DFT results

* tetragonal HfNiAu in I4mm, #107: r2SCAN Re εr at 633 nm wavelength 15, imaginary part of the dielectric function at 633 nm 13
* ScRuPtAl in Pmmm: r2SCAN Re εr at 633 nm wavelength -0.60, imaginary part of the dielectric function at 633 nm 27
* monoclinic LaYIrGe2 in C2/m, #12: r2SCAN Re εr at 633 nm wavelength 4.0, imaginary part of the dielectric function at 633 nm 16
* triclinic Ta2Nb4Mo in P-1, #2: r2SCAN Re εr at 633 nm wavelength -3.2, imaginary part of the dielectric function at 633 nm 20